First-principles data

Crystal; Symmetry; System; Functional; Remark; Result; observed
Au8Zn2Al; C2/m; -; HISS; -; theoretical bandgap energy 0.00 eV; -
HgCl₂; Pnma; -; PET-MAD-S 1.6 (machine-learned potential); doubtful: it includes the strain energy of another functional's geometry; E_f -0.80 eV atom⁻¹; formation enthalpy = -224.3 kJ/mol (orthorhombic)
Mg₃CdZn₂Se₆; Cm; -; HSE06; -; atomic volume 25.6 Å3/atom; -
SrLaZn2Si2; P-3m1; -; PBEsol; -; E_f -0.56 eV atom⁻¹; -
Pt₄NiCu₅; P4/mmm; -; PBEsol; -; "optical reflectivity at a wavelength of 589 nm 63.81 %; refractive index at 589 nm 2.208; extinction coefficient at 589 nm 3.757; refractive index at 193 nm 1.373; extinction coefficient at 193 nm 1.615"; -
TiSi₃NbC₅; P3m1; uniaxially strained by -1% along [0001]; r2SCAN; -; mean lateral strain ε_lat 0.235 %; -
Rb₂LiNF₆; Fm3̄m; -; PBEsol; -; "lowest optical-branch frequency at the BZ center (negative for an imaginary mode) -300.2 cm⁻¹; average high-frequency dielectric constant 3.026; mean long-wavelength refractive index 1.740; optical anisotropy Δn (ne − no) 0.000"; -
orthorhombic perovskite BaTiO₃; -; shear strain of +5.4% between the [001] and [010] directions; HSE06; -; "theoretical lowest direct bandgap 4.067 eV; strain energy per atom 1.703 meV atom⁻¹; shear stress τ 0.779 GPa"; unstrained BaTiO3 (tetragonal, P4mm): smallest direct gap = 3.13 eV (single crystal, 298 K, from k^2 extrapolation, optical absorption edge)